First-principles data

Task: estimate the DFT (r2SCAN) result for a MgRh₃Ge₂(210) slab (Pnma).
Answer: WF 4.50 eV